DFT results

RbUO3 (space group #221), ion: H, by: interstitial, directions: 3 | r2SCAN (on a learned potential's structures, which DFT didn't relax again where its forces were small, with any size correction from that potential's own relaxations) | Em (H_i, 3D): 0.56 eV
PrAcAl2O6 (space group #225), ion: H, by: interstitial, directions: 3 | r2SCAN (on a learned potential's structures, which DFT didn't relax again where its forces were small, with any size correction from that potential's own relaxations) | Em (H_i, 3D): 0.3 eV